Simulation summary

When orthorhombic Pb5S2SeTe2 (Imm2) is calculated with hybrid DFT (HSE06), the ΔE_f is -0.5 eV atom⁻¹. We ran DFT-PBEsol on a (100) slab of tetragonal NiIrSr2O6 (I4/m) (5.5 Å film) and found that its surface energy γ is 1.0 J m⁻². When Sc4Ag2ZnGa (R-3m) is calculated with HSE03, the N(E) within ~0.4 eV of E_F is 0.598 states/eV per atom. When a neutral lanthanum-site vacancy (V_La) in monoclinic Ga2Cu2LaMg (C2/m) (24-atom cell, from the pure elements) is calculated with optPBE-vdW (remark: doubtful: it includes the strain energy of another functional's geometry), the formation energy E_f is 3.4 eV. We ran MS-PBEl on hexagonal Al4Pd2Sc3 (P-6) and found that its N(E) within ~0.4 eV of E_F is 0.410 states/eV per atom. When the (100) surface of SrAu2ZnSn (I-4m2) (4.4 Å film) is calculated with DFT-PBEsol, the surface energy γ is 0.9 J m⁻². We ran hybrid DFT (HSE06) on tetragonal Pd4Fe (I4/m) and found that its volume is 15 Å^3/atom. When a (11-20) slab of rhombohedral SnGe4SSe4 (R3m) (5.9 Å film) is calculated with DFT (r2SCAN), the ionization potential (IP) is 5.4 eV. When trigonal Cu2Mg2Ca3P4 (P-3m1) is calculated with MN12-SX, the calculated largest energy gap near the Fermi level is 1.097 eV and the calculated gap between the highest occupied and lowest unoccupied levels is 1.097 eV. When a (001) slab of orthorhombic InZr2N (Cmcm) (4.6 Å film) is calculated with DFT (r2SCAN), the N(E) within ~0.2 eV of E_F is 0.537 states/eV per atom. We ran DFT-PBEsol on a (010) slab of orthorhombic AgW (Cmme) (8.9 Å film) and found that its surface energy γ is 2.0 J m⁻². When Ca substituting for Y in β-Y2Si2O7 (C2/m) (1 in 6) is calculated with r²SCAN+D3(BJ)-ATM, the substitution energy is 4.4 eV. We ran DFT-PBEsol on monoclinic Sn2InCu6Pd6 (C2/m) and found that its N(E) within ~0.4 eV of E_F is 0.398 states/eV per atom and its mixing energy relative to Pd2Cu2Sn and Pd2Cu2In in the C2/m structure is 1.589 meV atom⁻¹. We ran DFT (r2SCAN) on Si substituting for Sn in ScZr3Sn2 (P-4m2) (1 in 8) and found that its substitution energy is -0.4 eV. We ran DFT (LDA) on tetragonal Au2ThSi2 (I4/mmm) and found that its N(E) within ~0.2 eV of E_F is 0.320 states/eV per atom. When a neutral oxygen-site vacancy (V_O) (3-fold site) in hexagonal AmRbCO5 (P63/mmc) (48-atom cell) is calculated with hybrid DFT (HSE06), the net spin magnetization integrated over the cell is 24 Bohr magnetons and the largest on-site spin moment is 3.466 Bohr magnetons.